W/o-Hf0.5Zr0.5O2/W stack in short circuit ((001)-oriented Pca2_1 film, (110)-oriented metal), 8 cation planes thick, ordered alloy, bcc W strained to fit the film, abrupt single-domain model, polarization counted from cubic fluorite, with Sc in place of all the outermost cations and 1/2 O removed for each outermost cation at its top interface, polarized away from the top interface, at the interface that the polarization points toward
functional: r2SCAN+rVV10
remark: not checked against measurements
number of contacts per unit area between film O and electrode W atoms: 8.8 per nm²
d_min(O_film–W_electrode): 2.01 Å
avg. contact length, film O to electrode W: 2.08 Å
number of contacts per unit area between film Zr and electrode W atoms: 15.1 per nm²
d_min(Zr_film–W_electrode): 2.84 Å
avg. contact length, film Zr to electrode W: 3.28 Å